WCr$_2$PtN (tungsten chromium platinum nitride) [No. 123], neutral Pt-site vacancy (V$_{Pt}$), supercell size: 40 atoms, reference: pure elements by SevenNet-0 (machine-learned potential) => defect formation energy 1.74 eV
In$_3$B$_2$PAs$_4$ [No. 44] by PET-OMat-S (machine-learned potential) => bulk modulus 70 GPa
Pb3Sn3Te2Se4 [Cm] by SG4 (remark: doubtful: it includes the strain energy of another functional's geometry) => energy of mixing from PbSnTe2 and PbSnSe2 in the P-3m1 structure 15.72 meV/atom
LaNiCu$_2$ intermetallic [No. 160], (11$\bar{2}$0) face, 6.2 Å slab by GGA-PBEsol => surface energy 1.41 J/m²
SrMg2Ag [Cmcm] by PET-OMAD-S (machine-learned potential) => energy of formation -0.21 eV per atom
Be$_2$SnGeAs$_4$ [No. 82], Si atom occupying a Ge lattice site (Si$_{Ge}$), site fraction 1/4 by r2SCAN+rVV10 => substitution energy -0.18 eV
RhPt2Bi4 [C2/m], (001) surface, 18.2 Å film by vdW-DF2 => work function 4.27 eV
MgAl$_2$GeN$_4$ [No. 6], neutral antisite Mg on the Ge sublattice (Mg$_{Ge}$), supercell size: 32 atoms, reference: pure elements by SevenNet-0 (machine-learned potential) => defect formation energy 1.46 eV
Sr$_2$CaPd$_3$Sb$_4$ (strontium calcium palladium antimonide) [No. 115], neutral Sr-site vacancy (V$_{Sr}$), supercell size: 30 atoms, reference: pure elements by HSE (remark: doubtful: it includes the strain energy of another functional's geometry) => defect formation energy 3.28 eV
TiTa$_2$Sb (titanium tantalum antimonide) [No. 131], Hf atom occupying a Ti lattice site (Hf$_{Ti}$), site fraction 1/8 by r²SCAN => lattice constant a 5.302 Å, lattice constant c 5.200 Å, mean distance from the doped site to its 2 nearest neighbours 2.667 Å, change in volume per atom 0.698 %
HfZrCu$_6$ intermetallic [No. 25] by HSEsol => density of states within about 0.4 eV of the Fermi level 0.406 states/eV per atom
VSnS$_4$ (vanadium tin sulfide) [No. 12], isolated sheet, 2-layer slab by PBEsol+DMFT => largest lasting moment of a d shell in the paramagnet 0.657 μB, largest instantaneous moment of a d shell 1.855 μB, mass enhancement of the quasiparticles 1.530
Sr$_4$Sn$_2$PO$_7$ [No. 35], long dopant–dopant distance by MS0 (remark: doubtful: it includes the strain energy of another functional's geometry) => interaction energy of the pair (negative for attraction) -0.860 eV
LaNbPO(100) slab [No. 129], 10.0 Å slab by PBEsol+DMFT => largest lasting moment of a d shell in the paramagnet 0.375 μB, largest instantaneous moment of a d shell 1.757 μB, mass enhancement of the quasiparticles 1.175
YZn$_2$Ga$_2$ intermetallic [No. 139], (100) face, 10.1 Å slab by HSE => calculated band gap 0.00 eV
Mg$_2$CdZnSe$_4$ (magnesium cadmium zinc selenide) [No. 8], (010) face, 8.3 Å slab by HSE => calculated band gap 3.16 eV
MnCo4Ni4 [I4/mmm], (100) surface, 7.4 Å film by HSE12 => net moment 1.71 μB per atom
Co$_2$CuAl$_2$ intermetallic [No. 139], (110) face, 6.0 Å slab by PBEsol+DMFT => calculated band gap 0.00 eV
Fe7Pt6 [R-3m] by GGA-PBEsol (remark: without LO-TO splitting) => top optical phonon 361 cm⁻¹
Lu$_2$TiO$_5$ (lutetium titanium oxide) [No. 63], (001) face, 5.1 Å slab by GGA-PBEsol => surface energy 1.52 J/m²
MgLaRhGe$_2$ (magnesium lanthanum rhodium germanide) [No. 119], (100) face, 10.4 Å slab by EV93 => density of states within about 0.2 eV of the Fermi level 0.602 states/eV per atom
Cd$_4$ZnS$_4$Te [No. 8], neutral Cd-site vacancy (V$_{Cd}$) (site 2 of 4), supercell size: 30 atoms, reference: pure elements by DFT-LDA (remark: doubtful: it includes the strain energy of another functional's geometry) => defect formation energy 1.77 eV
lithium praseodymium antimonide Li₃PrSb₂ [P3̄m1], neutral Li vacancy (V(Li)) (12-fold site), supercell of 36 atoms by GGA-PBEsol => mean outward shift of the defect site's first shell of neighbours -0.032 Å, largest shift of a host atom 0.163 Å
CuTa$_2$O$_6$ (copper tantalum oxide) [No. 2], (100) face, 10.9 Å slab by GGA-PBEsol (remark: not the ground state) => ionization potential 5.64 eV
HfZr$_3$W$_4$Ag$_4$ intermetallic [No. 107] by r²SCAN => energy of formation -0.01 eV per atom
V$_2$WB$_6$ (vanadium tungsten boride) [No. 191], (10$\bar{1}$0) face, 9.0 Å slab by MACE-MPA-0 (machine-learned potential) => surface energy 3.05 J/m²
Ta$_2$Nb$_7$ intermetallic [No. 12], W atom occupying a Nb lattice site (W$_{Nb}$) (site 1 of 4), site fraction 1/28 by r2SCAN+rVV10 => density of states within about 0.4 eV of the Fermi level 1.305 states/eV per atom
PrCoGe [P4/nmm] by BEEF-vdW (remark: doubtful: it includes the strain energy of another functional's geometry) => energy of formation -0.57 eV per atom
MgZr$_3$Pd$_{12}$ intermetallic [No. 123], neutral Zr-site vacancy (V$_{Zr}$) (site 2 of 2), supercell size: 32 atoms, reference: pure elements by GGA-PBEsol => defect formation energy 5.48 eV
Nb2S [P4/nmm] by OFR2 => density of states within about 0.2 eV of the Fermi level 0.670 states/eV per atom
InAlTe3 [Cc], (010) surface, 12.9 Å film by PBEsol+D3(BJ) => electron affinity 4.14 eV
Mg$_3$RuZn$_8$ intermetallic [No. 156], Cu atom occupying a Mg lattice site (Cu$_{Mg}$) (next to 1 Mg, 3 Ru and 12 Zn), site fraction 1/9 by HSE => substitution energy 0.88 eV